Calculated properties

Within vdW-DF, Cs3La3STe5 [No. 8] (remark: doubtful: it includes the strain energy of another functional's geometry) is found to have a formation enthalpy of -1.73 eV per atom.
Within SevenNet-0 (machine-learned potential), Al3Ca3Sn2Zn [No. 189] is found to have a formation enthalpy of -0.44 eV per atom.
AlNiRuSc [No. 216] was studied in GAM, where its formation enthalpy equals -0.56 eV per atom.
Within HSE, BeHgMg2S5TeZn2 [No. 1] (remark: doubtful: it includes the strain energy of another functional's geometry) is found to have a formation enthalpy of -0.96 eV per atom.
Au3TaS3Te [R3m] was studied in BEEF-vdW, where its formation enthalpy equals -0.33 eV per atom.
Within r²SCAN, RbLi2Sb [R3m] is found to have a formation enthalpy of -0.67 eV per atom.
Within GGA-PBEsol, CaLaAgGa [F-43m] is found to have a formation enthalpy of -0.42 eV per atom.
Sc2ZnTiO6 [R-3] was studied in SevenNet-0 (machine-learned potential), where its formation enthalpy equals -2.92 eV per atom.
Within HSE, LaMg2S3 [No. 164] is found to have a formation enthalpy of -1.74 eV per atom.
Within PBEsol+D3(BJ), InAl3Sb3As [R3m] (remark: doubtful: it includes the strain energy of another functional's geometry) is found to have a formation enthalpy of -0.05 eV per atom.
Within HSE, Br2HgI2Na2 [No. 1] is found to have a formation enthalpy of -1.13 eV per atom.
BaBrPtSr [No. 11] was studied in MACE-MPA-0 (machine-learned potential), where its formation enthalpy equals -1.32 eV per atom.